crystal & case & functional & remark & core-level Cl 2p3/2 binding energy (from the Fermi level, calibrated to one measured line) [eV] \\
\hline
clean (0001) surface of ruthenium & Cl atom (in ClGa; bonded to Ga) of reacted GaCl3 (split into ClGa (on Ru) and 2 × Cl (on Ru)), areal coverage of 0.99 per square nanometer & PBEsol ΔSCF on r2SCAN+rVV10 geometries & its lab check passed, but had no case like this; other products may be lower; a charge-transfer final state, so the main line may lie higher & 198.31 \\